First-principles data

1. IrMn (P4/mmm), -3% uniaxial strain along [110]: LDA average strain perpendicular to the loading direction 1.007 %
2. AgAuSn (I4/mmm), -3% uniaxial strain along [110]: PBEsol average strain perpendicular to the loading direction 1.137 %
3. Ba2CuO2Te (P4/mmm, no. 123), ε_[001] = -0.5%, uniaxial: PBE average strain perpendicular to the loading direction 0.078 %
4. Hf3CN2 (P-3m1, no. 164), ε_[0001] = +1%, uniaxial: LDA average strain perpendicular to the loading direction -0.264 %
5. NbMoS4 (P-6m2, no. 187), ε_[11-20] = -0.75%, uniaxial: PBE+D3(BJ) average strain perpendicular to the loading direction 0.144 %
6. Ta3Mo3ZnGe (R3, no. 146), ε_[0001] = +0.8%, uniaxial: PBE average strain perpendicular to the loading direction -0.268 %
7. CaTi4S8 (R-3m, no. 166), ε_[11-20] = -2%, uniaxial: PBE average strain perpendicular to the loading direction 0.485 %
8. Y4CdAs4S (R3m), +1% uniaxial strain along [0001]: PBE average strain perpendicular to the loading direction -0.412 %
9. MgZnO2 (P-6m2, no. 187), ε_[0001] = +0.8%, uniaxial: PBEsol average strain perpendicular to the loading direction -0.236 %
10. HfSeTe (P3m1, no. 156), ε_[1-100] = +1.5%, uniaxial: PBE+D3(BJ) average strain perpendicular to the loading direction -0.264 %
11. LiAgGa2O4 (P3m1), +2.4% uniaxial strain along [0001]: PBEsol average strain perpendicular to the loading direction -0.563 %
12. δ-WN (P-6m2), +0.8% uniaxial strain along [1-100]: PBE average strain perpendicular to the loading direction -0.202 %
13. Ti4AlC2As (P-6m2, no. 187), ε_[1-100] = +2%, uniaxial: r²SCAN average strain perpendicular to the loading direction -0.582 %
14. Zr3O (R32), -3% uniaxial strain along [11-20]: LDA average strain perpendicular to the loading direction 1.101 %
15. CoPd (R-3m, no. 166), ε_[0001] = -0.5%, uniaxial: PBEsol average strain perpendicular to the loading direction 0.121 %
16. Hf3Si3N8 (R3, no. 146), ε_[0001] = +2.25%, uniaxial: PBE average strain perpendicular to the loading direction -0.656 %